Computed values

r2SCAN0 gives SrCaPb2S4 in Imma a computed E_g (direct) of 3.733 eV.